DFT results

Crystal  Space group  System  Theory  Remark  Result
gas-phase reaction SiH3(NEt2) → SiH3 + NEt2  -  -  a collision-limit estimate on CCSD(T)//PBE0-D3(BJ)  not checked against measurements  upper-limit estimate of log10(k_∞ / s⁻¹) at T = 200 °C -22.2; upper-limit estimate of log10(k_∞ / s⁻¹) at T = 300 °C -15.0; upper-limit estimate of log10(k_∞ / s⁻¹) at T = 400 °C -10.1
model 2 of the a-SiO2/a-InGaZnO4 interface with a nearby O vacancy and added N  -  3.2 Å into the amorphous InGaZnO4 from interface 1  HISS  one site in one model; a nearby site is lower; a lower state of another sort isn't counted; a lower structure may be missing; not checked against measurements  energy released on binding a free N atom, with the Fermi level at the valence-band maximum of amorphous InGaZnO4 0.50 eV; binding energy of N relative to a free N atom (positive if bound), Fermi level at midgap of amorphous InGaZnO4 2.48 eV
aqueous conversion of [Hf(C6H4O2)(OH)3(H2O)]⁻ (distorted octahedral, singlet, ligand bound by 2 phenolic O) to [Hf(C6H4O2)(OH)3]⁻ (trigonal bipyramidal, singlet, ligand bound by 2 phenolic O)  -  balanced by liquid water; ligand, in any protonation state: catecholate  LC-ωPBE-D3(BJ)/SMD//B3LYP-D4 with no outer waters  not checked against measurements  ΔG° at 25 °C 9.3 kJ mol⁻¹
reaction chd* → cyclo[CH2CHCHCHCHCH]* + H* on Si-terminated hexagonal MoSi2(10-11)  -  chd: 1,3-cyclohexadiene  r2SCAN+rVV10//rev-vdW-DF2  not checked against measurements  reaction energy with each species adsorbed separately 0.18 eV
Os  P6_3/mmc  free-standing 0.47 nm thick (10-10) film, 4 atomic layers, both faces Os-terminated and cut 0.79 Å above the next layer, 300 K, current along [0001]  PBEsol on rescaled r2SCAN geometries  not checked against measurements  G_ball/W (ΔE_F = -0.2 eV) 9.82 G₀/nm; G_ball/W (ΔE_F = -0.1 eV) 9.32 G₀/nm; G_ball/W (ΔE_F = +0.1 eV) 10.3 G₀/nm; G_ball/W (ΔE_F = +0.2 eV) 9.60 G₀/nm
GaN  P63mc  wurtzite structure, under a constant hydrostatic pressure of 8 GPa, in tension along [2-1-10], other stresses relaxed, stress and strain counted from the hydrostatic state  r2SCAN  -  enthalpy change ΔH at a tensile strain of 1% 1.0 meV per atom; enthalpy change ΔH at a tensile strain of 2.5% 6.3 meV per atom; enthalpy change ΔH at a tensile strain of 5% 24.3 meV per atom; enthalpy change ΔH at a tensile strain of 7.5% 52.8 meV per atom; enthalpy change ΔH at a tensile strain of 10% 90.0 meV per atom; enthalpy change ΔH at a tensile strain of 12.5% 134.4 meV per atom
AB-type Ru-on-Ru(0001) thermal ALD (A = Ru(acac)3, B = H2O)  -  doses: 10 Pa for 2 s then 100 Pa for 10 s, with 5 s purges, acac: acetylacetonate  a mean-field microkinetic model on RPBE//rev-vdW-DF2 (worse than guessing on published processes)  this model missed its lab check; the model has no sink for the precursor's carbon, so any that stays limits growth; no growth of Ru; that may be false, as this functional puts deposition too far uphill  net growth per cycle (GPC) of Ru at 100 °C 0.00 atoms/nm²; net growth per cycle (GPC) of Ru at 200 °C 0.00 atoms/nm²; net growth per cycle (GPC) of Ru at 300 °C 0.00 atoms/nm²; net growth per cycle (GPC) of Ru at 400 °C 0.00 atoms/nm²
self-trapped holes (a peroxide at charge +2) in amorphous In-Ga oxide (In:Ga = 3:1)  -  on atoms within a few Å of an O site at the top of the valence band, originally bonded to In at 2.01 Å, In at 2.09 Å, In at 2.11 Å, Fermi level at the conduction band minimum, against the perfect film  r2SCAN  a learned potential made the glass; not checked against measurements, and a related check on crystals missed; a single hole may be bound too weakly; one site in one model  E_form, charge state +1 1.18 eV
CHOH* → COH* + H* on Mo(111)  -  -  optB88-vdW//rev-vdW-DF2  not checked against measurements  reaction energy with each species adsorbed separately -0.45 eV
an α-In2Se3-type monolayer of In2Se3 in its polar form  -  the polar form is taken with its fourfold metal below and sixfold above, doped by two symmetric gates, carriers at 300 K, atoms held fixed  PBEsol  not checked against measurements; rough if the carriers fill a light pocket  Fermi-level offset E_F − E_v at a p-type sheet carrier concentration of 10×10¹³ cm⁻² -40 meV; Fermi-level offset E_F − E_v at a p-type sheet carrier concentration of 3×10¹³ cm⁻² 8 meV; Fermi-level offset E_F − E_v at a p-type sheet carrier concentration of 1×10¹³ cm⁻² 42 meV; E_F − E_C at n = 1×10¹³ cm⁻² 111 meV; E_F − E_C at n = 3×10¹³ cm⁻² 321 meV
a-Ta2O5 with a surface OH coverage of 4.7 per nm²  -  reaction MoCl5 → MoCl4* + Cl* at a full inhibitor layer of acetylacetone (enol) (bound by Hacac + OH* → C5H7O2* + H2O; 3.1 per nm²), less one molecule per cell,, 1.27 nm² cell, gas at 10 Pa  transition-state theory on HSE06-D3(BJ)//r2SCAN+rVV10  not checked against measurements; a product has no bond to the surface, and might desorb; from a constrained structure, not a true saddle; one patch of a glass that a learned potential made; other bonds change too; the product can fall back, so it assumes a further step that takes 1 s; the reference layer relaxed to a lower form; the slab has a lower form; with estimated vibrations  log10(r_net / s⁻¹) per site at 250 °C, competing reactions neglected 4.1; log10(r_net / s⁻¹) per site at 400 °C, competing reactions neglected 3.7; log10(r_net / s⁻¹) per site at 550 °C, competing reactions neglected 0.8
alpha-Si3N4  P31c  iridium-for-silicon substitution, on the 6c site with 4 N neighbours at a mean 1.74 Å  r2SCAN  this charge state isn't settled  Bader charge on Ir for defect charge state q = -1 1.00 e